At the optB88-vdW//rev-vdW-DF2 level, the reaction Ru(PhEt)(chd)* → Ru(chd)* + PhEt* on Ru(0001) precovered with 0.6 PhEt per nm² (1.59 nm² cell, PhEt: ethylbenzene, chd: 1,3-cyclohexadiene) (remark: the same calculation in rev-vdW-DF2 missed its lab check on clean surfaces' barriers; any barrier to entering the layer is left out; DFT didn't follow the whole path) shows a saddle-point energy with respect to the gaseous reactant of -0.65 eV.
At the r²SCAN+rVV10//rev-vdW-DF2 level, the reaction MoO2Br2* → MoOBr2* + O* on Mo(110) precovered with 10.7 Si per nm² (1.12 nm² cell) (remark: the same calculation in rev-vdW-DF2 missed its lab check on clean surfaces' barriers; the barrier may be far too high, as the path may not begin at the reactant's lowest pose; only an estimate, as no saddle converged) shows a saddle-point energy with respect to the gaseous reactant of -1.98 eV and a change in transition-state energy from the clean surface, with both energies relative to the gas of 3.73 eV.
According to RPBE//rev-vdW-DF2, the surface reaction cyclo[CH(CH2CH3)CH2CH2CH2CH2](ads) → cyclo[C(CH2CH3)CH2CH2CH2CH2](ads) + H(ads) on Ir(211) has a saddle-point energy with respect to the gaseous reactant of 0.95 eV.
According to r²SCAN+rVV10//rev-vdW-DF2, the loss of one O atom from adsorbed CO2 to the Rh(211) surface, leaving CO* and O*, at an oxygen precoverage of 15.0 atoms per nm² (in-plane cell area 1.07 nm²) (remark: the same calculation in rev-vdW-DF2 missed its lab check on clean surfaces' barriers; the barrier may be too high, as the path starts above the reactants' lowest state; the layer rearranges into a higher form than its reference, and a lower one may exist; the search may have missed a lower arrangement of the layer; the slab's lower magnetic state isn't used) has a saddle-point energy with respect to the gaseous reactant of 2.02 eV.
According to r²SCAN+rVV10//rev-vdW-DF2, the elementary reaction MoO2Cl2* → MoO2Cl* + Cl* on Si-terminated MoSi2(112) (tetragonal phase) at a preadsorbed Si coverage of 16.9 nm⁻² (in-plane cell area 1.24 nm²) (remark: the same calculation in rev-vdW-DF2 missed its lab check on clean surfaces' barriers; the layer has a lower arrangement that the search missed; the surface itself rearranges; counts from the reactant's rearranged layer) has a saddle-point energy with respect to the gaseous reactant of -2.42 eV and a change in transition-state energy from the clean surface, with both energies relative to the gas of 0.84 eV.